Calculated properties

According to r²SCAN molecular dynamics, one impact of a neutral 25 eV Ne atom on freestanding 1LG (incident along the normal, aimed at a point 0.1 Å from the highest C atom, on a line that passes 0.10 Å from C at the top and 1.36 Å from C at the top, slab at 0 K, depths below the host's highest atom, negative above it) (remark: one trajectory, not a mean) has a distance from the projectile to its nearest atom (at 51.8 fs) of 3.43 Å.
At the r²SCAN molecular dynamics level, one impact of a neutral 5 eV H atom on rearranged form of bare β-Si3N4(0001) (incident along the normal, on a line that passes 1.78 Å from N 0.8 Å below the top and 0.46 Å from Si 1.9 Å below the top, slab at 0 K, depths below the host's highest atom, negative above it) (remark: one trajectory, not a mean) shows a distance from the projectile to its nearest atom (at 12.6 fs) of 1.81 Å, a distance from the projectile to its nearest atom (at 14.8 fs) of 2.17 Å, a distance from the projectile to its nearest atom (at 16.9 fs) of 1.89 Å, a distance from the projectile to its nearest atom (at 19 fs) of 1.82 Å, a distance from the projectile to its nearest atom (at 23.3 fs) of 2.29 Å and a distance from the projectile to its nearest atom (at 25.4 fs) of 2.73 Å.